Simulation summary

Calculations on Int-1 in the solution-phase oxidation of the Zn-S bond in the ZnS model Zn(OH)(H2O)2-SH by Br2 in water (3 further explicit waters, etchant at 1 mol/L, multistep oxidation; at this point: with the bond whole and no new group other than water on the metal) with ωB97M-V/SMD//B3LYP-D4 yield a Zn-S Wiberg bond order (bond to the leaving group) of 0.25, an intrinsic atomic orbital charge on the central Zn of 1.51 e and an intrinsic atomic orbital charge on the leaving S of -0.38 e.